Calculated properties

reaction Ir(EtCp)(CO)2(g) + 1/4 O2(g) → Ir(s) + cyclo[C(CHCH3)CHCHCHCH](g) + 2 CO(g) + 1/2 H2O(g)
functional: CCSD(T) with measured sublimation enthalpies
reaction enthalpy at 298 K: 0.82 eV

reaction Rh(cod)Cp(g) + 13/4 chd(g) → Rh(s) + 65/12 C6H6(g) + 21/4 H2(g), chd: 1,3-cyclohexadiene, cod: 1,5-cyclooctadiene
functional: CCSD(T) with measured sublimation enthalpies
reaction enthalpy at 298 K: -0.87 eV

the reaction NbI5(g) + 13/2 Si2H6(g) → NbSi2(s) + 5/4 SiI4(g) + 39/4 SiH4(g)
functional: ωB97M(2) with measured sublimation enthalpies and rev-vdW-DF2's formation energy of the solid
remark: the same calculation in ωB97M-V missed its lab check
reaction enthalpy at 298 K: -3.95 eV

reaction Ni(Me-amd)2(g) → Ni(s) + 2 CH3NC(CH3)NCH2(g) + H2(g), Me-amd: N,N'-dimethylacetamidinate
functional: CCSD(T) with measured sublimation enthalpies
reaction enthalpy at 298 K: 1.85 eV

net deposition reaction RhH(PF3)4 (g) + 1⁄3 Si3H8 (g) -> RhSi (s) + 4 PF3 (g) + 11⁄6 H2 (g)
functional: CCSD(T) with measured sublimation enthalpies and rev-vdW-DF2's formation energy of the solid
reaction enthalpy at 298 K: -0.08 eV

the reaction Ti(CH3CH(CH3)O)4(g) + Si2H6(g) → TiSi2(s) + 4 CH3C(CH3)O(g) + 5 H2(g)
functional: ωB97M-V with measured sublimation enthalpies and rev-vdW-DF2's formation energy of the solid
remark: this method missed its lab check
reaction enthalpy at 298 K: 3.83 eV

reaction Ni(iPr-dad)2(g) + 4 SiH3Cl(g) → NiSi2(s) + iPr-dad(g) + CH3CHCH2(g) + CH2CCH2(g) + 2 SiCl2(g) + 2 HCN(g) + 8 H2(g), iPr-dad: 1,4-diisopropyl-1,4-diazabutadiene
functional: ωB97M(2) with measured sublimation enthalpies and rev-vdW-DF2's formation energy of the solid
remark: the same calculation in ωB97M-V missed its lab check
reaction enthalpy at 298 K: 6.85 eV

reaction 1/2 [CoCl2]2(g) + 5/3 SiH3CH3(g) → CoSi(s) + 2/3 SiCl3CH3(g) + 5/2 H2(g) + CH3(g)
functional: ωB97M-V with measured sublimation enthalpies and rev-vdW-DF2's formation energy of the solid
remark: this method missed its lab check
reaction enthalpy at 298 K: -1.26 eV

the reaction Ru(Me-amd)2(CO)2(g) + 4 Zn(C2H5)2(g) → Ru(s) + 4 Zn(g) + 10 C2H4(g) + 4 HCN(g) + 2 CO(g) + 7 H2(g), Me-amd: N,N'-dimethylacetamidinate
functional: ωB97M-V with measured sublimation enthalpies
remark: this method missed its lab check
reaction enthalpy at 298 K: 15.17 eV

reaction 3 Ir(acac)(CO)2(g) + 5/3 Si3H8(g) → Ir3Si5(s) + 3 CH3C(O)CHCCH2(g) + 3/2 CO2(g) + 9/2 CO(g) + 20/3 H2(g) + 3/2 H2O(g), acac: acetylacetonate
functional: ωB97M-V with measured sublimation enthalpies and rev-vdW-DF2's formation energy of the solid
remark: this method missed its lab check
reaction enthalpy at 298 K: -0.13 eV

the reaction 2 RuH2(PF3)4(g) + 3/2 Si2H6(g) → Ru2Si3(s) + 8 PF3(g) + 13/2 H2(g)
functional: ωB97M-V with measured sublimation enthalpies and rev-vdW-DF2's formation energy of the solid
remark: this method missed its lab check
reaction enthalpy at 298 K: 0.07 eV

the reaction Pt(MeCp)(CH3)3(g) + 1/2 Si2H6(g) → PtSi(s) + cyclo[C(CH2)CHCHCHCH](g) + 3/2 C2H4(g) + 7/2 H2(g)
functional: ωB97M-V with measured sublimation enthalpies and rev-vdW-DF2's formation energy of the solid
remark: this method missed its lab check
reaction enthalpy at 298 K: -0.70 eV

reaction 3 Al(CH3CH(CH2)CH3)3(g) + 1/3 [CuCl]3(g) → CuAl2(s) + Al(CH3CH(CH2)CH3)2Cl(g) + 7 CH3C(CH2)CH3(g) + 7/2 H2(g)
functional: ωB97M(2) with measured sublimation enthalpies and rev-vdW-DF2's formation energy of the solid
remark: the same calculation in ωB97M-V missed its lab check
reaction enthalpy at 298 K: 3.19 eV

reaction TiCl4(g) + 5/2 SiHCl3(g) + 3/2 H2(g) → TiSi(s) + 3/2 SiCl4(g) + 11/2 HCl(g)
functional: ωB97M(2) with measured sublimation enthalpies and rev-vdW-DF2's formation energy of the solid
remark: the same calculation in ωB97M-V missed its lab check
reaction enthalpy at 298 K: 3.63 eV

reaction Ta(CH3O)5(g) + Si2H6(g) → TaSi2(s) + 5 CO(g) + 21/2 H2(g)
functional: ωB97M(2) with measured sublimation enthalpies and rev-vdW-DF2's formation energy of the solid
remark: the same calculation in ωB97M-V missed its lab check
reaction enthalpy at 298 K: 6.99 eV

reaction 3 MoO2F2(g) + 4 CO(g) → Mo(s) + 2 MoOF3(g) + 4 CO2(g)
functional: ωB97M-V with measured sublimation enthalpies
remark: this method missed its lab check
reaction enthalpy at 298 K: -2.80 eV

reaction Co(iPr-dad)2(g) + 2 SiH3N(CH3)2(g) → CoSi2(s) + 2 HN(CH3)2(g) + 10/3 CH3CCH(g) + 2 CH3CN(g) + C2H4(g) + 19/3 H2(g) + N2(g), iPr-dad: 1,4-diisopropyl-1,4-diazabutadiene
functional: ωB97M-V with measured sublimation enthalpies and rev-vdW-DF2's formation energy of the solid
remark: this method missed its lab check
reaction enthalpy at 298 K: 7.89 eV

reaction Mo((CH3)3CN)2(N(CH3)2)2(g) + 2/3 Si3H8(g) → MoSi2(s) + (CH3)3CNH2(g) + CH3C(CH2)CH3(g) + 2 CH3NCH2(g) + 19/6 H2(g) + 1/2 N2(g)
functional: ωB97M-V with measured sublimation enthalpies and rev-vdW-DF2's formation energy of the solid
remark: this method missed its lab check
reaction enthalpy at 298 K: -1.49 eV

reaction Ni(PF3)4(g) + Al(CH3)3(g) + 3/2 H2(g) → NiAl(s) + 4 PF3(g) + 3 CH4(g)
functional: ωB97M-V with measured sublimation enthalpies and rev-vdW-DF2's formation energy of the solid
remark: this method missed its lab check
reaction enthalpy at 298 K: -1.95 eV

the reaction Ru(C6H6)(chd)(g) + 6 AlH3(N(CH3)3)(g) → RuAl6(s) + 2 C6H6(g) + 6 N(CH3)3(g) + 10 H2(g), chd: 1,3-cyclohexadiene
functional: CCSD(T) with measured sublimation enthalpies and rev-vdW-DF2's formation energy of the solid
reaction enthalpy at 298 K: -2.35 eV

reaction Ni(PF3)4(g) + SiCl4(g) + 2 H2(g) → NiSi(s) + 4 PF3(g) + 4 HCl(g)
functional: CCSD(T) with measured sublimation enthalpies and rev-vdW-DF2's formation energy of the solid
reaction enthalpy at 298 K: 3.71 eV

reaction 2 Co(Me-amd)2(g) + SiH2Cl2(g) → Co2Si(s) + 2 HMe-amd(g) + 2 CH3NCNCH3(g) + C2H4(g) + 2 HCl(g), HMe-amd: N,N'-dimethylacetamidine, Me-amd: N,N'-dimethylacetamidinate
functional: ωB97M-V with measured sublimation enthalpies and rev-vdW-DF2's formation energy of the solid
remark: this method missed its lab check
reaction enthalpy at 298 K: 1.09 eV

reaction Ru(chd)(CO)3(g) + SiCl4(g) + H2(g) → RuSi(s) + C6H6(g) + 3 CO(g) + 4 HCl(g), chd: 1,3-cyclohexadiene
functional: ωB97M(2) with measured sublimation enthalpies and rev-vdW-DF2's formation energy of the solid
remark: the same calculation in ωB97M-V missed its lab check
reaction enthalpy at 298 K: 3.76 eV

overall reaction TaBr5(g) + 5 Al(CH3)3(g) → Ta(s) + 5 Al(CH3)2Br(g) + 5 CH3(g)
functional: ωB97M-V with measured sublimation enthalpies
remark: this method missed its lab check
reaction enthalpy at 298 K: 5.74 eV